bare GaN(10-10) surface, surface Ga atom (bonded to H and 3 N; 0.1 Å above the adsorbate-free surface's top heavy atom) beside reacted SiH3(NiPr2) (split into C6H16NSi (on Ga and N) and H (on Ga)), coverage 1.01 per nm² by HSE06 ΔSCF on r2SCAN+rVV10 geometries (remark: its lab check passed, but had no case like this; its calibration, in a metal, may not carry over; other products may be lower) => core-level Ga 2p3/2 binding energy (from the vacuum level of the adsorbate-free surface, calibrated to one measured line) 1121.99 eV
hydroxylated β-Ga2O3(010), with 5.8 terminal OH and 5.8 bridging OH per nm², surface Ga atom (bonded to 5 O, and to O of the adsorbate; 1.8 Å below the adsorbate-free surface's top heavy atom) beside the adsorbed product of the step O-GaEt2* + H2O → O-GaEt(OH)* + C2H6 (earlier: GaEt3 binds at O-H and loses Et as C2H6), coverage 0.73 per nm² by PBEsol ΔSCF on r2SCAN+rVV10 geometries (remark: its lab check passed, but had no case like this; its calibration, in a metal, may not carry over; the product may have lower forms) => core-level Ga 2p3/2 binding energy (from the vacuum level of the adsorbate-free surface, calibrated to one measured line) 1122.05 eV